Calculated properties

| crystal | symmetry | theory | cell volume per atom [Å^3/atom] |
|---|---|---|---|
| rhombohedral HfTiN₂ | R-3m | r2SCAN meta-GGA | 10.6 |